a mean-field microkinetic model on optB88-vdW//rev-vdW-DF2 (worse than guessing on published processes) run on RuCl4/AlH3(N(CH3)3) thermal ALD process for Ru on Ru(0001), doses: 10 Pa for 2 s then 100 Pa for 10 s, with 5 s purges (remark: this model missed its lab check; saturation is unsure, as dense layers rebuild the surface; unlimited, CVD-like growth from an endless supply of gas, off the film's composition, with solid C favoured; the co-reactant alone keeps depositing its own metal) finished: net Ru growth per cycle (400 °C) = 24 atoms/nm²
a mean-field microkinetic model on RPBE//rev-vdW-DF2 (worse than guessing on published processes) run on thermal ALD of RuSi on Ru/Si-terminated CsCl-type RuSi(110) from Ru(C6H6)(chd), then SiH3Cl, doses: 10 Pa for 2 s then 100 Pa for 10 s, with 5 s purges, chd: 1,3-cyclohexadiene (remark: this model missed its lab check; growth from the precursor alone may be false; the model has no sink for the precursor's carbon, so any that stays limits growth; some by-products' volatility is assumed; saturation is unsure, as dense layers rebuild the surface; no growth of RuSi; that may be false, as this functional puts deposition too far uphill) finished: net Ru growth per cycle (100 °C) = 0.00 atoms/nm², net Si growth per cycle (100 °C) = 0.00 atoms/nm², net Ru growth per cycle (200 °C) = 0.00 atoms/nm², net Si growth per cycle (200 °C) = 0.00 atoms/nm², net Ru growth per cycle (300 °C) = 0.00 atoms/nm², net Si growth per cycle (300 °C) = 0.00 atoms/nm²